First-principles data

* ZrIrIn (space group No. 62): r²SCAN unscreened intraband plasma energy 2.90 eV, smallest principal value of unscreened ħω_p 2.68 eV, lowest plasmon energy 14.15 eV, solar-weighted absorptance of an optically thick sample 45 %, T_vis of a 10 nm film 25 %, spectral extent of optical hyperbolicity 0.00 eV
* CaRh2Si (space group No. 194): r²SCAN unscreened intraband plasma energy 3.63 eV, smallest principal value of unscreened ħω_p 2.42 eV, lowest plasmon energy 12.10 eV, quasi-static Q_LSPR (−ε1/ε2) at 633 nm 0.26, solar-weighted absorptance of an optically thick sample 38 %, T_vis of a 10 nm film 25 %
* HfTiNi4Al2 (space group No. 187): r²SCAN unscreened intraband plasma energy 4.15 eV, smallest principal value of unscreened ħω_p 3.46 eV, lowest plasmon energy 15.39 eV, solar-weighted absorptance of an optically thick sample 47 %, T_vis of a 10 nm film 20 %, spectral extent of optical hyperbolicity 0.00 eV
* Ta4ZnGe (space group P4/mcc): r²SCAN unscreened intraband plasma energy 3.57 eV, smallest principal value of unscreened ħω_p 2.78 eV, lowest plasmon energy 19.83 eV, solar-weighted absorptance of an optically thick sample 45 %, T_vis of a 10 nm film 18 %, spectral extent of optical hyperbolicity 0.00 eV
* Ca2SnBi4 (space group No. 139): r2SCAN+rVV10 unscreened intraband plasma energy 6.57 eV, smallest principal value of unscreened ħω_p 4.33 eV, lowest plasmon energy 12.55 eV, quasi-static Q_LSPR (−ε1/ε2) at 633 nm 1.5, solar-weighted absorptance of an optically thick sample 24 %, T_vis of a 10 nm film 35 %
* BaBi2 (space group No. 12): r2SCAN+rVV10 unscreened intraband plasma energy 3.37 eV, smallest principal value of unscreened ħω_p 1.47 eV, lowest plasmon energy 10.57 eV, solar-weighted absorptance of an optically thick sample 50 %, T_vis of a 10 nm film 34 %, spectral extent of optical hyperbolicity 0.00 eV
* Pd5Ag2Bi2 (space group No. 12): r²SCAN unscreened intraband plasma energy 4.53 eV, smallest principal value of unscreened ħω_p 4.36 eV, quasi-static Q_LSPR (−ε1/ε2) at 633 nm 0.34, solar-weighted absorptance of an optically thick sample 36 %, T_vis of a 10 nm film 24 %, spectral extent of optical hyperbolicity 0.00 eV
* La3PdSn3Ge2 (space group No. 189): r²SCAN unscreened intraband plasma energy 3.14 eV, smallest principal value of unscreened ħω_p 2.25 eV, lowest plasmon energy 13.32 eV, quasi-static Q_LSPR (−ε1/ε2) at 633 nm 0.10, solar-weighted absorptance of an optically thick sample 42 %, T_vis of a 10 nm film 24 %
* MgIn2 (space group No. 10): r²SCAN unscreened intraband plasma energy 8.45 eV, smallest principal value of unscreened ħω_p 8.22 eV, lowest plasmon energy 11.35 eV, quasi-static Q_LSPR (−ε1/ε2) at 633 nm 2.2, solar-weighted absorptance of an optically thick sample 12 %, T_vis of a 10 nm film 14 %
* MgAg5Zn4 (space group P4/mmm): r²SCAN unscreened intraband plasma energy 8.63 eV, smallest principal value of unscreened ħω_p 7.86 eV, quasi-static Q_LSPR (−ε1/ε2) at 633 nm 1.6, solar-weighted absorptance of an optically thick sample 18 %, T_vis of a 10 nm film 37 %, spectral extent of optical hyperbolicity 0.00 eV
* Ta3Fe2Ru (space group No. 123): r²SCAN unscreened intraband plasma energy 4.25 eV, smallest principal value of unscreened ħω_p 3.09 eV, lowest plasmon energy 21.90 eV, solar-weighted absorptance of an optically thick sample 43 %, T_vis of a 10 nm film 18 %, spectral extent of optical hyperbolicity 0.00 eV
* TiVGaN (space group No. 164): r²SCAN unscreened intraband plasma energy 3.47 eV, smallest principal value of unscreened ħω_p 1.90 eV, lowest plasmon energy 16.17 eV, solar-weighted absorptance of an optically thick sample 45 %, T_vis of a 10 nm film 21 %, spectral extent of optical hyperbolicity 0.00 eV
* NiCuSn2 (space group No. 11): r²SCAN unscreened intraband plasma energy 6.09 eV, smallest principal value of unscreened ħω_p 5.10 eV, lowest plasmon energy 14.99 eV, quasi-static Q_LSPR (−ε1/ε2) at 633 nm 0.37, solar-weighted absorptance of an optically thick sample 30 %, T_vis of a 10 nm film 18 %
* CaAuIn (space group P-62m): r²SCAN unscreened intraband plasma energy 4.50 eV, smallest principal value of unscreened ħω_p 4.02 eV, lowest plasmon energy 10.83 eV, quasi-static Q_LSPR (−ε1/ε2) at 633 nm 0.58, solar-weighted absorptance of an optically thick sample 35 %, T_vis of a 10 nm film 29 %
* VMn2Zn (space group No. 123): r²SCAN unscreened intraband plasma energy 4.49 eV, smallest principal value of unscreened ħω_p 3.51 eV, lowest plasmon energy 15.13 eV, solar-weighted absorptance of an optically thick sample 46 %, T_vis of a 10 nm film 22 %, spectral extent of optical hyperbolicity 0.00 eV
* LaNi2Al5 (space group Immm): r²SCAN unscreened intraband plasma energy 4.88 eV, smallest principal value of unscreened ħω_p 4.36 eV, lowest plasmon energy 14.64 eV, solar-weighted absorptance of an optically thick sample 42 %, T_vis of a 10 nm film 19 %, spectral extent of optical hyperbolicity 0.00 eV